Calculated properties

| Compound | Space group | Case | Theory | Remark | Result |
|---|---|---|---|---|---|
| W-Rh-Al compound WRh2Al | P4/mmm, No. 123 | - | r2SCAN+rVV10 | doubtful: the average over energy may be far from the value at the Fermi level itself, and can even change the other way | density of states N(E) averaged over approximately EF ± 0.2 eV 0.268 states/eV per atom; mean Fermi speed 6.809 10⁵ m/s |
| V-Ir-Zn compound VIr2Zn | P4/mmm, No. 123 | pressure: 8 GPa | LDA | - | density of states N(E) averaged over approximately EF ± 0.2 eV 0.712 states/eV per atom; mean Fermi speed 5.263 10⁵ m/s |
| TiAuZnIn | F-43m | - | WC | - | density of states N(E) averaged over approximately EF ± 0.2 eV 0.849 states/eV per atom; mean Fermi speed 2.212 10⁵ m/s |
| FeCoNi2 | P4/mmm | -2% biaxial strain in the (001) plane | r2SCAN+SOC | - | density of states N(E) averaged over approximately EF ± 0.2 eV 0.528 states/eV per atom; maximum local spin moment 2.972 μ_B; maximum absolute site-resolved orbital moment m_orb 0.065 μ_B |
| Al5N2As2Sb | R3m | on the lattice of Ga5N2As2Sb | HLE17 | doubtful | density of states N(E) averaged over approximately EF ± 0.2 eV 0.062 states/eV per atom |
| Ta2Nb | I4/mmm | - | LAK | - | density of states N(E) averaged over approximately EF ± 0.2 eV 1.408 states/eV per atom; mean Fermi speed 4.788 10⁵ m/s |
| EuVNiAs2 (europium vanadium nickel arsenide) | I-4m2, No. 119 | - | N12 | - | density of states N(E) averaged over approximately EF ± 0.2 eV 0.729 states/eV per atom; spin polarisation in the vicinity of the Fermi level 47.94 %; maximum local spin moment 6.615 μ_B |
| Zr-Ti-Cu compound ZrTi2Cu | P4/mmm, No. 123 | - | vdW-DF-C09 | - | density of states N(E) averaged over approximately EF ± 0.2 eV 1.004 states/eV per atom; mean Fermi speed 2.182 10⁵ m/s |
| Nb-Ru-Mo compound Nb2RuMo4 | R3m, No. 160 | - | MS-PBEl | - | density of states N(E) averaged over approximately EF ± 0.2 eV 0.703 states/eV per atom |
| LaPdAl4Ge2 (lanthanum palladium aluminum germanide) | R-3m, No. 166 | - | HSE12 | - | density of states N(E) averaged over approximately EF ± 0.2 eV 0.161 states/eV per atom |
| Mg5ZnSe (magnesium zinc selenide) | P4/mmm, No. 123 | - | HSE | - | density of states N(E) averaged over approximately EF ± 0.2 eV 0.350 states/eV per atom |
| Hf2Cu | P4/mmm | - | r²SCAN | - | density of states N(E) averaged over approximately EF ± 0.2 eV 1.113 states/eV per atom; Drude plasma energy ħω_p averaged over directions 3.510 eV; ab-plane unscreened plasma frequency 3.587 eV; c-axis unscreened plasma energy 3.351 eV; product of resistivity and electron mean free path, averaged over directions 12.12 10⁻¹⁶ Ω m²; in-plane ρλ product 11.55 10⁻¹⁶ Ω m² |
| Ti-Cu-Rh-Ga compound TiCuRhGa | I-4m2, No. 119 | in the TiIrRhGa lattice | HSE | - | density of states N(E) averaged over approximately EF ± 0.2 eV 0.579 states/eV per atom; mean Fermi speed 2.988 10⁵ m/s |
| Ba-Pd-Cd-Ga compound BaPdCdGa | R3m, No. 160 | +1% uniaxial strain parallel to [0001] | vdW-DF3-opt2 | - | density of states N(E) averaged over approximately EF ± 0.2 eV 0.647 states/eV per atom; mean Fermi speed 4.620 10⁵ m/s |
| Mo-Cu compound MoCu | P63/mmc, No. 194 | - | r²SCAN | - | density of states N(E) averaged over approximately EF ± 0.2 eV 1.140 states/eV per atom; mean Fermi speed 2.695 10⁵ m/s; Drude plasma energy ħω_p averaged over directions 4.531 eV; ab-plane unscreened plasma frequency 4.565 eV; c-axis unscreened plasma energy 4.462 eV; product of resistivity and electron mean free path, averaged over directions 7.986 10⁻¹⁶ Ω m² |
| TaHfAsP | P-6m2, No. 187 | - | rVV10 | - | density of states N(E) averaged over approximately EF ± 0.2 eV 0.426 states/eV per atom |
| LaCo2Ga2B | P4/mmm | - | r2SCAN+SOC | - | density of states N(E) averaged over approximately EF ± 0.2 eV 0.406 states/eV per atom; maximum local spin moment 0.909 μ_B; maximum absolute site-resolved orbital moment m_orb 0.027 μ_B |
| Pt-Cd compound PtCd3 | Pmmm, No. 47 | in the PtAu3 lattice | HISS | - | density of states N(E) averaged over approximately EF ± 0.2 eV 0.229 states/eV per atom; mean Fermi speed 13.05 10⁵ m/s |
| Ti-Nb compound TiNb5 | Cmmm, No. 65 | pressure: 10 GPa | LDA | - | density of states N(E) averaged over approximately EF ± 0.2 eV 1.514 states/eV per atom |
| Ir-Pb-Al compound Ir3Pb2Al | P4/mmm, No. 123 | - | AM05 | - | density of states N(E) averaged over approximately EF ± 0.2 eV 0.455 states/eV per atom |
| Y-Au-Al compound YAu2Al | Fm-3m, No. 225 | in the YAu2In lattice | r²SCAN | - | density of states N(E) averaged over approximately EF ± 0.2 eV 0.425 states/eV per atom; mean Fermi speed 8.236 10⁵ m/s |
| Zr-Zn-Cu compound ZrZnCu4 | F-43m, No. 216 | in the ZrAuCu4 lattice | r²SCAN | - | density of states N(E) averaged over approximately EF ± 0.2 eV 0.247 states/eV per atom |
| TaHfCN | Pmma, No. 51 | - | SCAN | - | density of states N(E) averaged over approximately EF ± 0.2 eV 0.262 states/eV per atom |
| Hf2SSe2Te | P3m1, No. 156 | - | TM | - | density of states N(E) averaged over approximately EF ± 0.2 eV 0.182 states/eV per atom |
| NiFePt2Ca4N2 | I4/mmm, No. 139 | biaxial ε∥ = -0.8%, (001) plane | EV93 | - | density of states N(E) averaged over approximately EF ± 0.2 eV 0.335 states/eV per atom; spin polarisation in the vicinity of the Fermi level 23.50 %; maximum local spin moment 2.179 μ_B |
| V-Ni-Bi compound VNi6Bi | P4/mmm, No. 123 | - | rSCAN | doubtful: the average over energy may be far from the value at the Fermi level itself, and can even change the other way | density of states N(E) averaged over approximately EF ± 0.2 eV 0.752 states/eV per atom |
| Zr-Cu-Ni-Ga compound ZrCu2Ni2Ga | Imm2, No. 44 | biaxial ε∥ = +0.5%, (001) plane | GGA-PBEsol | - | density of states N(E) averaged over approximately EF ± 0.2 eV 0.705 states/eV per atom; strain energy per atom 0.382 meV atom⁻¹; mean in-plane stress (negative in compression) 0.959 GPa |
| TaMo4 | R-3m | - | r2SCAN+rVV10 | - | density of states N(E) averaged over approximately EF ± 0.2 eV 0.451 states/eV per atom |
| NbSnS2Se2 | P-3m1 | +1.2% biaxial strain in the (0001) plane | LDA | - | density of states N(E) averaged over approximately EF ± 0.2 eV 0.360 states/eV per atom; strain energy per atom 2.915 meV atom⁻¹; mean in-plane stress (negative in compression) 1.897 GPa |
| Ta-Rh compound TaRh | P4/mmm, No. 123 | - | HSE | - | density of states N(E) averaged over approximately EF ± 0.2 eV 0.634 states/eV per atom; mean Fermi speed 7.352 10⁵ m/s; G_VRH 91.10 GPa; Young's modulus E in the Hill approximation 245.0 GPa; elastic stiffness c11 404.6 GPa; elastic stiffness c12 178.8 GPa |
| KCo2P2 (potassium cobalt phosphide) | I4/mmm, No. 139 | - | r²SCAN | - | density of states N(E) averaged over approximately EF ± 0.2 eV 0.424 states/eV per atom |
| Ba2NbSnO6 | P4/mmm | - | HSE | - | density of states N(E) averaged over approximately EF ± 0.2 eV 0.105 states/eV per atom; G_VRH 88.74 GPa; Young's modulus E in the Hill approximation 219.0 GPa; elastic stiffness c11 295.9 GPa; elastic stiffness c12 84.97 GPa; elastic stiffness c13 66.67 GPa |